{"formula": "MgO", "sg": "No. 225", "case": "biaxially strained by -3.6% in the (111) plane", "xc": "PBEsol on HSE06 bands+SOC", "300 K electron mobility averaged over x, y and z [cm²/Vs]": 352.3, "directionally averaged electron mobility in the plane of the applied strain at T = 300 K [cm²/Vs]": 341.6, "out-of-plane electron mobility at 300 K under in-plane strain [cm²/Vs]": 373.6, "experimental value": "unstrained MgO (Fm-3m): electron mobility 10 cm²/(V s)"}